At the Boltzmann equation in PET-MAD, on a structure that the potential relaxed and DFT didn't level, MgIn2GeN4 (I-42m) (temperature: 300, grain: 20) shows a mean lattice thermal conductivity in grains of 20 nm at 300 K by the Boltzmann equation in a learned potential of 7.47 W/(m K).

According to Boltzmann equation in PET-MAD, on a structure that the potential relaxed and DFT didn't, rhombohedral MgZnO₂ (R3m) (temperature: 300, grain: 20) has a mean lattice thermal conductivity in grains of 20 nm at 300 K by the Boltzmann equation in a learned potential of 12.55 W/(m K).